HfNi3 in Pm-3m, cubic was studied in optB88-vdW (remark: without LO-TO splitting), where its top optical phonon equals 230 cm⁻¹.
Within B3LYP, Y3NbO7 in Cmcm, orthorhombic (remark: without LO-TO splitting) is found to have a top optical phonon of 916 cm⁻¹.